According to r2SCAN, Sm2Pt2Cd [P4/mbm] has a ΔH_f of -1.09 eV/atom.

At the r2SCAN level, CaBeSiO4 [P63] shows a ΔH_f of -3.18 eV/atom.

At the r2SCAN level, Mn₃Ti₃O₈ [R3̄m, no. 166] shows a ΔH_f of -2.69 eV/atom.

According to r2SCAN, ZrTi₂As₂ [Pnma, no. 62] has a ΔH_f of -1.08 eV/atom.